DFT results

ScY2Al2N5 [C2/m]
functional: DFT-PBE
directionally averaged hole effective mass (harmonic mean): 0.442 m0

LiBaBiTeO6 [F-43m]
functional: DFT-PBE
remark: doubtful
directionally averaged hole effective mass (harmonic mean): 1.396 m0

Mo4SSe7 [P3m1], (0001) biaxial strain, ε = -0.5%
functional: GFN1-xTB (tight binding)
remark: doubtful: it relaxed to a cell whose proportions differ from the given one's by over 8%
directionally averaged hole effective mass (harmonic mean): 1.449 m0
energy relative to the unstrained structure: 0.484 meV atom⁻¹
avg. in-plane stress (+ = tension): -0.792 GPa

Zn3InGaO6 [R3m], uniaxial strain ε = +2.4% along [1-100]
functional: DFT-PBEsol
directionally averaged hole effective mass (harmonic mean): 0.919 m0
energy relative to the unstrained structure: 3.018 meV atom⁻¹
uniaxial stress (tension positive): 3.469 GPa

HfZr3S8 [I-42m]
functional: DFT (r2SCAN)
directionally averaged hole effective mass (harmonic mean): 0.526 m0

Cs4ClBr3 [Cmmm], -1.5% biaxial strain in the (001) plane
functional: DFT-PBE
remark: doubtful
directionally averaged hole effective mass (harmonic mean): 1.627 m0

AlGaN2 [P3m1], -1.5% uniaxial strain along [1-100], other dimensions held
functional: DFT (LDA)
directionally averaged hole effective mass (harmonic mean): 0.595 m0
energy relative to the unstrained structure: 2.882 meV atom⁻¹
uniaxial stress (tension positive): -5.823 GPa

LaSc2AlO6 [R32]
functional: DFT-PBE
directionally averaged hole effective mass (harmonic mean): 1.465 m0

WMoS2Se2 [P-6m2]
functional: GFN1-xTB (tight binding)
directionally averaged hole effective mass (harmonic mean): 1.048 m0
G_Hill: 29.95 GPa
Hill Young's modulus EH: 75.82 GPa
elastic tensor component C11: 166.7 GPa
elastic tensor component C12: 31.82 GPa

MgCdZnO3 [P2_1]
functional: mBJ
directionally averaged hole effective mass (harmonic mean): 1.378 m0

GaAl2N3 [Immm]
functional: DFT (r2SCAN)
directionally averaged hole effective mass (harmonic mean): 0.728 m0

SnGeSe4 [I-4], -0.75% biaxial strain in the (001) plane
functional: DFT-PBE
directionally averaged hole effective mass (harmonic mean): 0.485 m0
energy relative to the unstrained structure: 0.143 meV atom⁻¹
avg. in-plane stress (+ = tension): -0.074 GPa